DFT results

RbTaN2 (rubidium tantalum nitride) (Pna21) by DFT (r2SCAN) -> ε_elec from r2SCAN 5.27
CaLaCoCuGe2N2 (Pmm2), (111)-oriented surface by DFT (r2SCAN) -> molecular NH3 adsorption energy (DFT, r2SCAN) -0.75 eV
lime (CaO) by r2SCAN, without spin-orbit coupling, over all directions -> average electron effective mass 0.57 m_0 [experiment: CaO (phase not stated): electron mass 0.5 m_e (700 K, Hall mobility)]
CsBa3(CN2)(N3)F4 (P21212) by hybrid DFT (HSE06) -> theoretical energy band gap 4.2 eV